PBE run on F4LiNi (Cmmm, #65) finished: enthalpy of formation = -2.1 eV per atom
LDA run on CuAu-ordered GaInP2 finished: volume = 22 Å³ per atom
PBE run on BN2Sb (P-3m1, #164) finished: calculated band gap Eg = 1.5 eV
MACE-MPA-0 (machine-learned potential) run on MgPb (Pmma, #51), +1.5% biaxial strain in the (001) plane finished: lowest optical phonon frequency at Γ (imaginary shown as negative) = 18.32 cm⁻¹
PBEsol run on GeO8Si3 (C2, #5), -0.8% uniaxial strain along [010] finished: orientationally averaged effective hole mass (harmonic average) = 2.421 mₑ, strain energy per atom = 0.313 meV atom⁻¹, axial stress under uniaxial loading (tensile positive) = -0.354 GPa
PBE run on Si2TaZr (Pmm2, #25) finished: a-axis length = 3.740 angstrom, b-axis length = 3.809 angstrom, lattice parameter c = 4.761 angstrom, D_calc = 8.039 g/cc, average nearest-neighbor distance = 2.670 angstrom
PBE+U run on Eu3Fe6Ga2 (Im-3m, #229) finished: a-axis length = 9.156 angstrom
PBE0 run on CuI (P4/nmm, #129), +2% uniaxial strain along [110] finished: calculated lowest direct bandgap = 3.452 eV [measured: unstrained CuI (F-43m): band gap = 3.0 eV]
PBEsol run on GeMg4O12Si2Sn (P1, #1), +2% biaxial strain in the (100) plane finished: longest Si–neighbour distance in the first coordination sphere = 1.675 angstrom, ε⊥ (normal to the (100) plane) = -1.518 %
PBE run on GeMoSi (I4mm, #107) finished: volume = 14 Å³ per atom
PBE+U run on Li4V3Zn3O12 (F222) finished: magnetic moment = 0.0 μ_B/atom
r²SCAN+D3(BJ) run on NbO10PTa2 (Amm2, #38) finished: me* = 2.06 mₑ